Calculated properties

1. amorphous HfO2 with 6.7 F per nm², F atom (bonded to Si) of intact adsorbed SiF4, coverage 0.84 per nm²: r2SCAN+rVV10 (remark: one small patch, and a learned potential made the glass; the surface is metastable, as it has a lower form; a bond of the surface opens) bond length F-Si 1.58 Å, height above the adsorbate-free surface's top heavy atom 0.1 Å